Calculated properties

Crystal, Space group, Functional, Result
Pa2O3Cl4, C2/m, r²SCAN+rVV10, mass per unit volume 5.23 g/cm3; energy above the convex hull of competing phases 2 meV per atom; cohesive energy Ec 6.06 eV atom⁻¹
Pb2AcNa, Fm-3m, r²SCAN+rVV10, mass per unit volume 8.65 g/cm3; energy above the convex hull of competing phases 85 meV per atom; cohesive energy Ec 3.23 eV atom⁻¹; DOS at the Fermi level 0.54 per eV per atom
NaTl, Fd-3m, r2SCAN, mass per unit volume 7.19 g/cm3; energy above the convex hull of competing phases -15 meV per atom; cohesive energy Ec 1.75 eV atom⁻¹; DOS at the Fermi level 0.26 per eV per atom
Pt3Ba2O8, C2/m, r²SCAN+rVV10, mass per unit volume 8.32 g/cm3; energy above the convex hull of competing phases 49 meV per atom; cohesive energy Ec 4.99 eV atom⁻¹
Pb2LiNaF6, R3, r²SCAN+rVV10, mass per unit volume 6.81 g/cm3; energy above the convex hull of competing phases 35 meV per atom; cohesive energy Ec 4.18 eV atom⁻¹
TaCs2SbTe2, Cmcm, PBE, mass per unit volume 4.29 g/cm3; energy above the convex hull of competing phases 161 meV per atom; cohesive energy Ec 3.36 eV atom⁻¹
ScNb3O6, P63/mcm, r2SCAN, mass per unit volume 5.87 g/cm3; energy above the convex hull of competing phases -47 meV per atom; cohesive energy Ec 6.99 eV atom⁻¹
elpasolite GdNaRb2F6, -, PBE, mass per unit volume 4.12 g/cm3; energy above the convex hull of competing phases 0 meV per atom; cohesive energy Ec 4.60 eV atom⁻¹